DFT results

[LDA] Mn3ZnO4 (P-43m) (remark: not the ground state): heat of formation = -1.24 eV per atom
[r2SCAN] NbMoSi₂C₄ (P3m1, #156), under an applied pressure of 4 GPa: softest optical mode frequency at q = 0 (negative if unstable) = 78.78 cm^-1
[PBE0] KYRuH₆ (F4̄3m, #216): calculated smallest valence-to-conduction band gap at the same k-point = 4.531 eV, polycrystalline shear modulus in the Voigt-Reuss-Hill approximation = 32.94 GPa, aggregate Young's modulus Y (VRH) = 84.31 GPa, elastic stiffness constant C11 = 124.2 GPa, elastic stiffness constant C12 = 33.63 GPa, elastic stiffness constant C44 = 26.57 GPa
[PET-OMAD-S (machine-learned potential)] Mg₂Zn₃S₄Te (R3m, #160): incompressibility = 59 GPa